Calculated properties

Calculations on orthorhombic Cs2VI3F (Immm) with HSE06 (remark: without LO-TO splitting) yield a top optical phonon of 235 cm⁻¹. Calculations on stannite copper manganese tin sulfide ((110) plane strained biaxially by +1.5%) with r2SCAN (remark: without LO-TO splitting) yield a top optical phonon of 334 cm⁻¹. With r2SCAN, we obtain for tetragonal LaTeSe2O (P4/nmm) (remark: without LO-TO splitting) a top optical phonon of 445 cm⁻¹. With r2SCAN, we obtain for rhombohedral Ge5SSe2Te2 (R3m) (remark: without LO-TO splitting) a top optical phonon of 243 cm⁻¹. With r2SCAN, we obtain for TiPt6Pd (P4/mmm) (+2% biaxial strain in the (001) plane) (remark: without LO-TO splitting) a top optical phonon of 187 cm⁻¹. Calculations on CeIr (P63/mmc) with PET-OMat-S (machine-learned potential) (remark: without LO-TO splitting) yield a top optical phonon of 157 cm⁻¹. Calculations on Sn2GeSi (P3m1) with HSE06 (remark: without LO-TO splitting) yield a top optical phonon of 436 cm⁻¹. Calculations on La3CuSnSe7 (P63) (-3% uniaxial strain along [11-20]) with PBEsol (remark: without LO-TO splitting) yield a top optical phonon of 253 cm⁻¹. With HSE12s, we obtain for L12 NiPt3 (Pm-3m) (remark: doubtful; without LO-TO splitting) a top optical phonon of 208 cm⁻¹. Calculations on tetragonal Cs2Ba2BiSb (P-4m2) with PET-MAD-S 1.6 (machine-learned potential) (remark: without LO-TO splitting) yield a top optical phonon of 111 cm⁻¹. With PET-OMat-S (machine-learned potential), we obtain for orthorhombic Ir2CuPtAl4 (C222) (remark: without LO-TO splitting) a top optical phonon of 463 cm⁻¹. Calculations on rhombohedral MgCd5ZnTe7 (R3m) with MACE-MPA-0 (machine-learned potential) (remark: without LO-TO splitting) yield a top optical phonon of 242 cm⁻¹. With MACE-MPA-0 (machine-learned potential), we obtain for rhombohedral PtNi2Ge4 (R-3m) (remark: without LO-TO splitting) a top optical phonon of 228 cm⁻¹. With PET-OMAD-S (machine-learned potential), we obtain for hexagonal NbRuSi (P-6m2) (remark: without LO-TO splitting) a top optical phonon of 372 cm⁻¹. With HSE06, we obtain for tetragonal HfZr2Pd (P4/mmm) (remark: without LO-TO splitting) a top optical phonon of 174 cm⁻¹. Calculations on orthorhombic Zr2TaNbGe2 (Immm) ((001) plane strained biaxially by +1.5%) with PBEsol (remark: without LO-TO splitting) yield a top optical phonon of 259 cm⁻¹. Calculations on Sr5Se4Te (Immm) (+1.2% uniaxial strain along [001]) with PBEsol (remark: without LO-TO splitting) yield a top optical phonon of 173 cm⁻¹. With r2SCAN, we obtain for cubic Mn2CoSn (F-43m) (-1.2% strain applied along the [111] axis) (remark: without LO-TO splitting) a top optical phonon of 255 cm⁻¹. With PBEsol, we obtain for tetragonal SrPdP (I41md) (uniaxially strained by -1.5% along [100], zero transverse strain) (remark: without LO-TO splitting) a top optical phonon of 321 cm⁻¹. Calculations on orthorhombic NiAuIn (Imma) (+1% strain applied along the [010] axis) with HSE06 (remark: without LO-TO splitting) yield a top optical phonon of 242 cm⁻¹. With PBEsol, we obtain for orthorhombic calcium trisulfide (Aea2) (remark: without LO-TO splitting) a top optical phonon of 479 cm⁻¹. Calculations on tetragonal NbNi (P4/nmm) with AM05 (remark: without LO-TO splitting) yield a top optical phonon of 254 cm⁻¹. With PET-OMat-S (machine-learned potential), we obtain for trigonal cobalt(II) metaphosphate (P-31m) (remark: not the ground state; without LO-TO splitting) a top optical phonon of 851 cm⁻¹. With PBEsol, we obtain for TiWPtAl3 (Amm2) (-2% uniaxial strain along [010]) (remark: without LO-TO splitting) a top optical phonon of 376 cm⁻¹.